Simulation summary

formula	space group	method	G [GPa]	elastic modulus (E) [GPa]	Poisson ratio	crystal density [g cm⁻³]	bulk modulus of elasticity [GPa]	universal anisotropy factor AU
Ba3Pd2Cu2	C2/m	r²SCAN	16.0	41.5	0.30	6.29	34.2	0.13